Simulation summary

With r2SCAN with HSE06's shift, we obtain for amorphous Sb29Se71 a computed optical band gap Eg from the Tauc plot of 1.429 eV and a refractive index at 1550 nm of 3.032.
With r2SCAN, we obtain for La3AgC in C2/m a net magnetic moment μ of 0.00 μB/atom.
Calculations on BaLaCuO4 in I4mm with r2SCAN yield an rms atomic displacement of barium per Cartesian direction at 298 K of 0.071 angstrom, an rms atomic displacement of lanthanum per Cartesian direction at 298 K of 0.072 angstrom, an rms atomic displacement of copper per Cartesian direction at 298 K of 0.067 angstrom and an rms atomic displacement of oxygen per Cartesian direction at 298 K of 0.092 angstrom.
With r2SCAN + SOC, we obtain for hole carriers in SrZnSb2 in Pnma (remark: The undoped crystal's own electrons and holes change the coefficient by 10 μV/K or more up to 10²⁰ per cm³ at 300 K, up to 10²⁰ at 600 K and up to 10²¹ at 900 K, and the second set's often at heavier doping and lower temperature too. Those values, of which some even have their sign reversed, hang on the overlap, and on giving electrons and holes the same relaxation time. r2SCAN can close a real gap) a peak relaxation-time-normalized power factor at 300 K of 13 ×10¹⁰ W/(m K² s), a peak relaxation-time-normalized power factor at 600 K of 31 ×10¹⁰ W/(m K² s) and a peak relaxation-time-normalized power factor at 900 K of 43 ×10¹⁰ W/(m K² s).